Simulation summary

[r2SCAN+rVV10] Al,H-codoped polar orthorhombic ZrO2 (Pca2₁) with Al on 3.12% of cation sites and H on 1.56% of anion sites, fully relaxed Zr31AlO63H supercell, one special quasi-random structure (remark: not checked against measurements): bulk modulus K (VRH) = 205 GPa, VRH shear modulus = 106 GPa
[r2SCAN+rVV10] Y/W co-substituted Pca2₁ ZrO2 (Y on 6.25% of cation sites, W on 3.12% of cation sites), fully relaxed Zr29Y2WO64 supercell, one special quasi-random structure (remark: not checked against measurements): bulk modulus K (VRH) = 201 GPa, VRH shear modulus = 105 GPa
[r2SCAN+rVV10] Mg/Nb co-substituted Pca2₁ HfO2 (Mg on 3.12% of cation sites, Nb on 6.25% of cation sites), fully relaxed Hf29Nb2MgO64 supercell, one special quasi-random structure (remark: not checked against measurements): bulk modulus K (VRH) = 220 GPa, VRH shear modulus = 117 GPa
[hybrid DFT (HSE06)] Ba/W co-substituted Pca2₁ ZrO2 (Ba on 3.12% of cation sites, W on 3.12% of cation sites), fully relaxed Zr30BaWO64 supercell, one special quasi-random structure (remark: not checked against measurements; uncertain, as one strain is very soft): bulk modulus K (VRH) = 153 GPa, VRH shear modulus = 84 GPa
[r2SCAN+rVV10] polar orthorhombic (Pca21) HfO2 with Y on 3.12% of the cation sites and H on 1.56% of the anion sites, stress-free, one quasi-random Hf31YO63H cell (remark: not checked against measurements): bulk modulus K (VRH) = 226 GPa, VRH shear modulus = 118 GPa
[DFT (r2SCAN)] Sc/P co-substituted Pca2₁ HfO2 (Sc on 3.12% of cation sites, P on 3.12% of cation sites), fully relaxed Hf30ScPO64 supercell, one special quasi-random structure (remark: not checked against measurements): bulk modulus K (VRH) = 201 GPa, VRH shear modulus = 104 GPa
[r2SCAN+rVV10] monoclinic (P21/c) ZrO2 with Tb on 18.8% of the cation sites and compensating vacancies on 4.69% of the O sites, stress-free, one quasi-random Zr26Tb6O61 cell (remark: not checked against measurements): bulk modulus K (VRH) = 174 GPa, VRH shear modulus = 80 GPa
[DFT (LDA)] La/Mo co-substituted Pca2₁ Hf0.5Zr0.5O2 (La on 12.5% of cation sites, Mo on 6.25% of cation sites), fully relaxed Hf13Zr13La4Mo2O64 supercell, one special quasi-random structure (remark: not checked against measurements; uncertain, as one strain is very soft): bulk modulus K (VRH) = 189 GPa, VRH shear modulus = 80 GPa